Compound; System; Theory; Remark; lg(r_net / s⁻¹) per site, competing pathways excluded, T = 150 °C; lg(r_net / s⁻¹) per site, competing pathways excluded, T = 250 °C; lg(r_net / s⁻¹) per site, competing pathways excluded, T = 350 °C; lg(r_net / s⁻¹) per site, competing pathways excluded, T = 450 °C
F-terminated amorphous SiO2 (4.1 F nm⁻²); reaction F* + SiMe3(NMe2) → NMe2* + SiMe3F (SiMe3(NMe2) = (dimethylamino)trimethylsilane), 1.45 nm² cell, gas at 10 Pa; transition-state theory on rev-vdW-DF2//r2SCAN+rVV10; "this method missed its lab check on sticking probabilities; one patch of a glass that a learned potential made; the slab has a lower form; with estimated vibrations"; -11.3; -9.8; -8.8; -8.0